## melilite-type Ba2FeGe2O7
r2SCAN+U results
formation energy: -2.42 eV per atom